Q: What does r²SCAN give for monoclinic Ni₂PdPtSi₄ (space group Pm)?
A: The mean Si–neighbor distance (6 nearest neighbors) is 2.431 Å.

Q: What does r²SCAN give for monoclinic Si₃Te₄ (space group C2/m)?
A: The mean Si–neighbor distance (6 nearest neighbors) is 2.841 Å.